{"compound": "lithium hexafluorophosphate", "space_group": "R-3, rhombohedral", "system": "Sb_{P}, 1 in 4", "method": "LDA", "remark": "doubtful: it includes the strain energy of another functional's geometry", "substitution energy E_sub [eV]": 1.99}